PET-OMAD-S (machine-learned potential) predicts that Ba2TlVO6 (space group R-3) has a lowest ω_opt(Γ) (< 0 if imaginary) of 32.32 1/cm.
DFT-r2SCAN gives Mn3FeNi4 (space group P4/mmm) a lowest ω_opt(Γ) (< 0 if imaginary) of 81.07 1/cm.
PET-OMAD-S (machine-learned potential) predicts that Sc4AsTeSeS (space group P2/m) has a lowest ω_opt(Γ) (< 0 if imaginary) of 84.21 1/cm.
EAM (force field) predicts that CuPdTi2 (space group Pm) has a lowest ω_opt(Γ) (< 0 if imaginary) of 81.37 1/cm.
CHGNet 0.3.0 (machine-learned potential) gives KLiVF6 (space group P312) a lowest ω_opt(Γ) (< 0 if imaginary) of -148.2 1/cm.
DFT-PBEsol gives FeZn2InN (space group P4/mmm) (remark: not the ground state) a lowest ω_opt(Γ) (< 0 if imaginary) of -147.2 1/cm.
DFT-PBEsol predicts that Ni2CuIn5 (space group Imm2) has a lowest ω_opt(Γ) (< 0 if imaginary) of 19.03 1/cm.
DFT-r2SCAN gives WMn2Zn (space group P4/mmm) (remark: doubtful) a lowest ω_opt(Γ) (< 0 if imaginary) of 134.3 1/cm.
SevenNet-0+D3(BJ) (machine-learned potential) predicts that Sc2CF2 (space group R-3m) has a lowest ω_opt(Γ) (< 0 if imaginary) of 143.8 1/cm.
MACE-MPA-0 (machine-learned potential) gives Ta2Ni12Si7 (space group P-3) a lowest ω_opt(Γ) (< 0 if imaginary) of -99.24 1/cm.
DFT-PBEsol gives MgHg4SeTe4 (space group Imm2) a lowest ω_opt(Γ) (< 0 if imaginary) of 19.19 1/cm.
PET-MAD-S 1.6+D3(BJ) (machine-learned potential) gives Ba4SbTe2F (space group I4/mmm) a lowest ω_opt(Γ) (< 0 if imaginary) of -108.6 1/cm.